Computed values

When the reaction Ge-Se + H2O → Ge-OH + H-Se of one molecule with one Ge-Se bond in amorphous GeSe2 (at one 2.36 Å bond picked as typical, with the attacked Ge bonded to 4 Se, and the leaving Se to 2 Ge at an angle of 95° to the bond) is calculated with transition-state theory on r2SCAN+rVV10 (remark: not checked against measurements; a learned potential made the glass; a higher saddle may lie on the way; no tunnelling or back reaction), the log10 of the prefactor in s⁻¹ (including the zero-point term, 25 °C) is 12.8, the log10 of the rate constant in s⁻¹ (once the molecule is beside the bond, 400 °C) is 2.3, the log10 of the rate per bond in s⁻¹ (in equilibrium with the gas at 1 bar, 400 °C) is -0.3, the log10 of the prefactor in s⁻¹ (including the zero-point term, 400 °C) is 11.4, the log10 of the rate constant in s⁻¹ (once the molecule is beside the bond, 900 °C) is 5.7 and the log10 of the rate per bond in s⁻¹ (in equilibrium with the gas at 1 bar, 900 °C) is 2.1.